Computed values

At the LAK on r2SCAN geometries level, an O atom (bonded to 2 In and 1 Zn; 3.27 Å from the defect) at interstitial H (charge -1; as H on metal; nearest metals In at 1.7 Å, In at 3.0 Å, Ga at 3.2 Å, In at 3.3 Å and Zn at 3.6 Å) in a-InGaZnO₄ (low density, 4.75 g/cc) (remark: such values missed their lab check; a learned potential made the glass; usually not the lowest form at this charge) shows a C_Q(¹⁷O) of 5.39 MHz.